Calculated properties

| crystal | case | functional | remark | electron-impact ionization rate coefficient (Maxwellian electrons, kT = 2 eV) [m³/s] | electron-impact ionization rate coefficient (Maxwellian electrons, kT = 3 eV) [m³/s] | electron-impact ionization rate coefficient (Maxwellian electrons, kT = 5 eV) [m³/s] | electron-impact ionization rate coefficient (Maxwellian electrons, kT = 10 eV) [m³/s] |
|---|---|---|---|---|---|---|---|
| gaseous NbEtF4 | name: ethyltetrafluoroniobium | binary-encounter-Bethe (BEB) theory on G0W0 levels//ωB97X-D3(BJ) | not checked against measurements | 1e-16 | 1.2e-15 | 1.1e-14 | 7.3e-14 |